Q: What does LAK on r²SCAN geometries give for a Zn atom (neighbours O at 1.90, 2.05 and 2.07 Å; H at 1.74 Å; nearest metal Zn at 2.83 Å; 1.74 Å from the defect) at an O vacancy holding one H (charge 0; as H on metal; the missing O was bonded to 1 In, 1 Ga and 1 Zn; nearest metals Ga at 1.9 Å, In at 2.0 Å, Zn at 2.3 Å, In at 2.8 Å and Ga at 3.0 Å) in amorphous multicomponent oxide with In, Ga and Zn cations in a mole ratio of 3:2:1 (remark: not checked against measurements; a learned potential made the glass; it may ionize in a larger cell; the isotropic part lacks core polarization; this form is never the stable one in HSE06)?
A: The isotropic ⁶⁷Zn hyperfine coupling constant is 36.1 MHz, the principal value of A(⁶⁷Zn) with the smallest magnitude is 34.1 MHz, the principal ⁶⁷Zn HFCC (middle in magnitude) is 34.6 MHz and the ⁶⁷Zn hyperfine principal value (largest in magnitude) is 39.4 MHz.

Q: What does RPBE//rev-vdW-DF2 give for the bond-breaking step Si2H6* → SiH3SiH2* + H* on oxygen-precovered molybdenum (110), 10.7 O nm⁻² (slab cell with a surface area of 1.12 nm²) (remark: the layer rearranges into a higher form than its reference, and a lower one may exist; an adsorbate has partly split; an adsorbed state may be short-lived; it may split as it lands; the layer has a lower arrangement that the search missed; the barrier may be too low, as DFT didn't follow the whole path; the reactant is unbound in this method, so this means little)?
A: The energy barrier for the surface reaction from the adsorbed initial state is 0.38 eV.

Task: estimate the DFT (LDA) result for Ca-Si co-doped wurtzite AlN with 8.33% Ca and 8.33% Si on the cation sites ((0001) growth plane, +1% biaxial strain, one quasi-random Al40Ca4Si4N48 simulation cell, free of domain walls) (remark: not checked against measurements).
Answer: elastic constant C11 332 GPa, elastic constant C12 124 GPa, elastic constant C13 114 GPa, elastic constant C33 296 GPa and elastic constant C44 104 GPa

Task: estimate the r²SCAN+rVV10 result for one NO molecule in amorphous Si40O40N18C10H14 cell representing SiOCN with 11 at.% H (most favorable site in one cell, center to nearest glass atom 2.69 Å before insertion, shortest contact after insertion 2.44 Å for N–H, no thermal motion) (remark: the glass is a bond-switching model; the search can miss sites where the gas takes an electron or reacts).
Answer: net Bader charge on the molecule -0.03 e, fraction of the gas-phase spin moment remaining localized on the molecule 0.99, intramolecular bond distance 1.164 Å, displacement of the most displaced atom of the amorphous host 0.05 Å and glass strain energy 0.00 eV

Task: estimate the r²SCAN+rVV10 result for the reaction SnH4(g) → SnH3* + H* (dissociative adsorption) at neighbouring atoms of two dimers in one row (bare Si and bare Si) on otherwise hydrogen-terminated Si(001) 2x1 surface (in-plane supercell area 2.36 nm²).
Answer: zero-point energy correction to the adsorption energy before reaction 0.04 eV and zero-point energy correction to the reaction energy from the separated reactants to the product 0.07 eV

Task: estimate the r²SCAN+rVV10 result for wurtzite Al0.75Sc0.25N with zirconium substituted on 6.25% of cation sites and a compensating cation-vacancy concentration of 2.08% of cation sites (film orientation (0001), +2% biaxial strain, Al32Sc12Zr3N48 simulation cell, one quasi-random structure).
Answer: density ρ 3.494 g/cc, effective polar phonon frequency (⊥ c) 585 cm⁻¹ and c-axis effective polar phonon wavenumber 422 cm⁻¹

Q: What does DFT-PBEsol give for a 2-atom ruthenium cluster on the α-cristobalite SiO2(101) surface functionalized with 4.9 Si-CH3 groups/nm² (no reaction with the surface) (remark: the same calculation in r2SCAN+rVV10 missed its lab check; may include a change of the surface itself; rests on an intact structure that is metastable against reacting with the surface; its magnetic state differs between methods; the flat form isn't level)?
A: The energy of the heaped or upright form less the flat-lying form is 0.06 eV.

Task: estimate the CCSD(T)//ωB97X-D3(BJ) result for the gas-phase ion-pair formation e⁻ + NbCl → Nb⁺ + Cl⁻ + e⁻ (remark: not checked against measurements; an atom's spin-orbit lowering may be too small).
Answer: thermochemical threshold E_th(0 K) 7.75 eV

Q: What does DFT-r2SCAN give for an iodine interstitial (I_i) in Al3Sc in Pm-3m (host Al forced off its site and replaced there by I, exposed to 1 bar HI + 1 bar H2, compound formation suppressed) (remark: not checked against measurements; the small cell strains the interstitial, raising its energy)?
A: The log10 of the equilibrium concentration of dissolved I in atoms per host atom at 100 °C is -81.4, the log10 of the equilibrium concentration of dissolved I in atoms per host atom at 400 °C is -47.2 and the log10 of the equilibrium concentration of dissolved I in atoms per host atom at 800 °C is -31.3.

Task: estimate the rev-vdW-DF2//r²SCAN+rVV10 result for the reaction SiCl2(g) + H* → SiHCl2* (insertion in a surface bond) at a surface Si atom on H-terminated 4H-SiC(11-20) (in-plane supercell area 1.07 nm²) (remark: not checked against measurements).
Answer: activation energy from the adsorbed state 0.90 eV, ΔE‡ measured from the infinitely separated reactants 0.36 eV, reverse activation energy 1.74 eV and energetic span δE, max(E_j − E_i) with state j after state i 0.90 eV

Q: What does transition-state theory on rev-vdW-DF2//r²SCAN+rVV10 give for the reaction Si2Cl6 → Si(SiCl3)Cl2* + Cl* on clean (100)-oriented TiN surface (in-plane cell area 1.16 nm², pressure of the gas 10 Pa) (remark: this method missed its lab check on sticking probabilities; a lower path may exist; an unconfirmed saddle; the adsorbed molecule has a nearly broken bond; the product can fall back, so it assumes a further step that takes 1 s; the product is barely a minimum; with estimated vibrations)?
A: The log10(r_net / s⁻¹) per site at 150 °C, competing reactions neglected is -3.3, the log10(r_net / s⁻¹) per site at 250 °C, competing reactions neglected is -2.7, the log10(r_net / s⁻¹) per site at 350 °C, competing reactions neglected is -2.3 and the log10(r_net / s⁻¹) per site at 450 °C, competing reactions neglected is -2.1.

Task: estimate the ωB97M-V//ωB97X-D3(BJ) result for cleavage of the CH3CF2–H bond in gas-phase CH3CHF2 (parent molecule: 1,1-difluoroethane) (remark: not checked against measurements).
Answer: bond dissociation energy at 0 K 4.27 eV

Task: estimate the rev-vdW-DF2 result for the elementary step CH3CO* + * → CH3* + CO* on Ru(10-15) (remark: this method missed its lab check).
Answer: energy barrier for the surface reaction from the adsorbed initial state 0.73 eV

Q: What does DFT-r2SCAN give for a free-standing 0.55 nm diameter [100] nanowire of Mo3Si in Pm-3n (8 atoms per repeat, as Mo6Si2) (remark: magnetic here, unlike the bulk, perhaps spuriously)?
A: The average relaxation-induced bond strain with respect to the ideal as-cut geometry is -4.5 % and the maximum transverse internuclear separation d_max in the wire is 4.0 Å.

Q: What does PBE0-D3(BJ) on r²SCAN+rVV10 geometries give for the reaction Si-Si + H2O → Si-OH + H-Si of one molecule with one Si-Si bond in amorphous hydrogenated silicon with 10 at.% hydrogen content (simulated as H12Si108) (cleaving one typical 2.35 Å bond, attacked Si 4-fold and leaving Si 4-fold coordinated by Si, angles to the bond at the leaving atom 98°, 100° and 102°) (remark: not checked against measurements; a learned potential made the glass; some cells of the glass have a lower form)?
A: The pre-reactive complex energy relative to the separated reactants (free molecule and empty glass) is 1.02 eV.

Task: estimate the DFT-HSE06 result for oxygen incorporated on the nitrogen sublattice (ON) in anosovite-type Ta3N5 (site 8f (3 × Ta, mean bond length 2.01 Å)) (remark: a further charge may be stable; this method missed its lab check).
Answer: highest stable charge q 1 e and lower end of the stable charge-state range 0.00 e